In1 La2 O1 in P4/nmm by r2SCAN -> modulus of elasticity in shear 11 GPa, elastic modulus (E) 32 GPa
As2 Ga10 Si1 Te13 Zn2 in P1 by r2SCAN -> modulus of elasticity in shear 16 GPa, elastic modulus (E) 38 GPa
Mg15 Ni1 O16 in P4/mmm by r2SCAN+U -> modulus of elasticity in shear 134 GPa, elastic modulus (E) 317 GPa
rock-salt scandium(III) nitride in Fm-3m by r2SCAN -> modulus of elasticity in shear 169 GPa, elastic modulus (E) 401 GPa
HfGeI6 in R3 by r2SCAN -> modulus of elasticity in shear 6 GPa, elastic modulus (E) 14 GPa
ScS (scandium monosulphide) in P63/mmc by r2SCAN -> modulus of elasticity in shear 59 GPa, elastic modulus (E) 149 GPa
reidite (zirconium(IV) silicate) in I41/a by r2SCAN -> modulus of elasticity in shear 115 GPa, elastic modulus (E) 298 GPa [lab value: ZrSiO4 (zircon, I41/amd): shear modulus = 108.92 GPa (single crystal, 298 K, Hill average from single-crystal elastic constants, ultrasonic pulse), Young's modulus = 210 GPa]
Ca1 Sb2 Zn2 in P-3m1 by r2SCAN+rVV10 -> modulus of elasticity in shear 18 GPa, elastic modulus (E) 49 GPa